First-principles data

Task: estimate the r²SCAN result for CrTiVS₄ (space group Cm).
Answer: net moment 0.00 μB/atom